compound	system	functional	remark	Ti 2p3/2 binding energy shift relative to the substrate peak [eV]
hydroxylated anatase TiO2(001) at a terminal OH coverage of 4.7 nm⁻²	surface Ti atom (bonded to 4 O, and to 2 N of the adsorbate; 1.4 Å below the adsorbate-free surface's top heavy atom) beside the adsorbed product of the step OH* + N2H4 → NHNH2* + H2O, coverage 0.78 per nm²	PBEsol ΔSCF on r2SCAN+rVV10 geometries	the real surface's full reconstruction is left out; the product may have lower forms; less sure for a transition metal in a compound	-0.60